r²SCAN gives As4 Cu1 Fe3 Mn4 in No. 6 a density of 7.05 g/cm³, an energy above competing phases of 80 meV/atom, a cohesive energy of 3.74 eV/atom and a states at Fermi level of 0.34 per eV per atom. r²SCAN gives B2 Ir6 Sn5 in No. 189 a density of 13.67 g/cm³, an energy above competing phases of -2 meV/atom, a cohesive energy of 5.76 eV/atom and a states at Fermi level of 0.19 per eV per atom. r²SCAN predicts that titanium dioxide in No. 63 has a density of 3.72 g/cm³ and a cohesive energy of 6.77 eV/atom. When TiO2 (phase not stated) is measured, the density is 4.26 g/cm³. When TiO2 (rutile, P42/mnm) is measured, the cohesive energy is 6.6 eV per atom. r2SCAN+rVV10 gives Bi2 Cu1 Hf2 in No. 139 a density of 11.81 g/cm³, an energy above competing phases of 136 meV/atom, a cohesive energy of 4.63 eV/atom and a states at Fermi level of 0.37 per eV per atom.